Computed values

* HCO* → CH* + O* on Al/Sc-terminated Al3Sc(111): rev-vdW-DF2 (remark: this method missed its lab check) forward activation barrier from the adsorbed reactant 0.23 eV